At the DFT (LDA) level, ordered Hf0.5Zr0.5NbW (space group Pmma) shows a lattice constant a of 5.414 Å, a lattice constant b of 5.326 Å, a lattice constant c of 7.595 Å, a density of 12.49 g/cm³, a mean distance to the nearest neighbour of 2.819 Å and a mean distance from Hf to its 16 nearest neighbours of 3.179 Å.